Computed values

Task: estimate the r2SCAN result for the (11-20) surface of InGaNAs (space group R3m) (7.4 Å film).
Answer: electron affinity 4.51 eV

Task: estimate the PBE result for the (11-20) surface of SnPbGe2 (space group R3m) (4.5 Å thick layer).
Answer: mean distance to the nearest neighbour 2.696 Å, distance between the film's outermost nuclei 2.998 Å and shortest distance between two atoms 2.668 Å